Computed values

Task: estimate the DFT (r2SCAN) result for the neutral point defect V_O (site 2 of 4) in CuMn2As2O8 (P-1, triclinic) (26-atom supercell).
Answer: mean outward displacement of first-shell atoms from the defect site -0.087 Å and largest displacement of a host atom 0.321 Å

Q: What does DFT (r2SCAN) give for a neutral W-on-Ta antisite (site 1 of 2) in TaWMoP3 (Pmm2) (48-atom cell)?
A: The mean outward displacement of first-shell atoms from the defect site is -0.025 Å and the largest displacement of a host atom is 0.027 Å.